Computed values

double perovskite Ba$_{2}$LiO$_{6}$Re
functional: MACE-MPA-0 (machine-learned potential)
volume: 14 Å³/atom